Calculated properties

According to r2SCAN+rVV10+SOC, the Ti2GaC MAX phase (10-10) surface (space group P63/mmc) (thickness t = 13.2 Å) (remark: doubtful: it includes the strain energy of another functional's geometry) has a surface formation energy of 2.98 J/m^2.
At the r2SCAN level, a Ti-for-Sc substitution in Cr4 Sc1 Ta1 (space group F-43m) (1-in-4 replacement) shows a mean density of states in a window of roughly ±0.4 eV centred on E_F of 0.565 states/eV per atom.
At the r2SCAN level, a (100)-oriented film of As2 O8 Si1 Sr1 (roughly 12 angstroms thick, using the ordered phase's crystallographic axes, outermost oxygen atoms replaced by selenium) shows a workfunction of 6.68 eV.
At the PBEsol level, a neutral Ga antisite on the Ni site (site 2 of 3) in Ga1 La2 Ni4 Si3 (space group P-4m2) (pure-element reservoirs, 30-atom supercell) shows an E_form of 0.25 eV.
According to PBEsol, Cl2 I1 Na1 (space group P63/mmc) (remark: without LO-TO splitting) has a highest optical phonon frequency at Γ of 291 cm-1.
At the r2SCAN+SOC level, Ca6 F1 N1 Si2 (space group Fm-3m) shows a hole effective mass (harmonic mean over directions) of 0.115 m_0.
At the HSE06 level, the Ca1 Pd2 Sb1 (110) surface (space group Pnma) (thickness t = 7.8 Å) shows a workfunction of 4.23 eV.
According to PBEsol, the Ge3 Rh1 Sr1 (100) surface (space group I4mm) (thickness t = 4.4 Å) has a mean density of states in a window of roughly ±0.2 eV centred on E_F of 0.700 states/eV per atom.
According to AM05, Ca2OsInO6 (space group P21/c) (remark: not the ground state) has a largest on-site spin moment of 1.837 Bohr magnetons.
According to optB88-vdW, the Cr1 Rh5 (10-10) surface (space group P-62m) (thickness t = 12.0 Å) (remark: doubtful: it includes the strain energy of another functional's geometry) has a surface formation energy of 2.88 J/m^2.
According to PBEsol, the Co2 Ni3 Pt1 (010) surface (space group Amm2) (thickness t = 5.1 Å) (remark: doubtful: the cells may differ in a second way, such as a distortion that only some of them made, so their differences needn't come from the stated change) has a surface formation energy of 2.59 J/m^2.
According to HSEsol+SOC, a neutral Ba vacancy in Al7 Ba2 Mg1 (space group P-4m2) (30-atom supercell) has a mean density of states in a window of roughly ±0.4 eV centred on E_F of 0.290 states/eV per atom.